First-principles data

We ran rVV10 on a sheet of InCrS3 (space group Cmc21) (2 layers) and found that its conduction band minimum below the vacuum level is 5.03 eV.
We ran EAM (force field) on W3Ta2MoAl2 (space group Pm) and found that its S-wave velocity of the polycrystalline material is 2.692 km s⁻¹ and its θ$_D$ from elastic constants is 347.9 K.
When Al$_8$Pt$_5$Ru$_3$ (space group Pm-3m) is calculated with DFT-PBEsol, the Hill-averaged shear modulus G$_H$ is 48.23 GPa, the E$_{VRH}$ is 134.6 GPa, the elastic modulus C$_{11}$ is 228.6 GPa, the elastic modulus C$_{12}$ is 207.2 GPa, the elastic modulus C$_{44}$ is 114.7 GPa and the mixing enthalpy with respect to Pm-3m RuAl and Pm-3m PtAl is -71.61 meV/atom.
We ran BEEF-vdW on PdTa$_2$Se$_6$ (space group C2/m) and found that its D(E) averaged from about 0.4 eV below to about 0.4 eV above E$_F$ is 0.182 states/eV per atom.
We ran DFT-HSE06 on CuAu$_3$Mg$_4$ (space group R-3m) and found that its D(E) averaged from about 0.4 eV below to about 0.4 eV above E$_F$ is 0.247 states/eV per atom.
When AlZr$_4$C$_2$Sb (space group P-6m2) is calculated with DFT-r2SCAN, the cell parameter a is 3.376 Å and the c-axis length is 14.34 Å.
We ran DFT-r2SCAN on a (001) slab of Sn$_2$Pd$_3$Au$_2$ (space group C2/m) (13.1 Å thick) and found that its D(E) averaged from about 0.2 eV below to about 0.2 eV above E$_F$ is 0.367 states/eV per atom.
We ran HSEsol on a substitutional Li impurity at the Zn site (Li$_\text{Zn}$) (site 1 of 2) in Zn$_3$Cu$_{13}$ (space group P-6m2) (on 1 of 9 sublattice sites) and found that its D(E) averaged from about 0.4 eV below to about 0.4 eV above E$_F$ is 0.218 states/eV per atom.
When a neutral N interstitial (N$_\text{i}$) in Al$_4$In$_3$AuBa$_2$ (space group P-4m2) (supercell size: 30 atoms) is calculated with DFT-PBEsol, the D(E) averaged from about 0.4 eV below to about 0.4 eV above E$_F$ is 0.355 states/eV per atom.
We ran WC on the neutral F self-interstitial (F$_\text{i}$) in Pd$_2$CsF$_5$ (space group C2/m) (supercell size: 32 atoms) (remark: doubtful: the cells may differ in a second way, such as a distortion that only some of them made, so their differences needn't come from the stated change) and found that its D(E) averaged from about 0.4 eV below to about 0.4 eV above E$_F$ is 0.495 states/eV per atom.
We ran PET-OMat-S (machine-learned potential) on L12 Pt$_3$Zn and found that its Hill-averaged shear modulus G$_H$ is 58.07 GPa, its E$_{VRH}$ is 158.3 GPa, its elastic modulus C$_{11}$ is 242.1 GPa, its elastic modulus C$_{12}$ is 168.5 GPa, its elastic modulus C$_{44}$ is 78.87 GPa and its Poisson's ratio from the Hill-averaged bulk and shear moduli is 0.363.
When Au substituting for Cu (site 5 of 5) in NiCu8Al3 (space group C2) (1 in 32) is calculated with DFT-r2SCAN, the ΔE$_{sub}$ is 0.00 eV.